Computed values

Task: estimate the mBJ result for spinel MgGa2O4 (Fd-3m) (-2% biaxial strain in the (001) plane) (remark: doubtful).
Answer: direction-averaged hole mass m$_{h}$ (harmonic mean) 1.681 m_0